Benchmark for NaBC4N4 (Fd-3m)

Density
- calculated, r²SCAN: 1.12 g/cm³
- calculated, HSE: 1.11 g/cm³
- lab: 1.15 g/cm³ (cubic, single crystal, calculated from X-ray cell)